We ran r²SCAN+rVV10 on Ga_1 on monolayer MoSe<sub>2</sub> (remark: the program warned about an electronic state) and found that its nearest Se neighbor distance in the transition-state geometry of the most favorable hop is 2.80 Å, its height above the topmost atom of the clean surface at the saddle point of the lowest-barrier hop is 2.18 Å, its net atomic charge from Bader analysis at the saddle of the easiest hop is 0.50 e and its absolute value of the Hirshfeld-projected spin moment on the adatom, easiest-hop TS is 0.23 μB.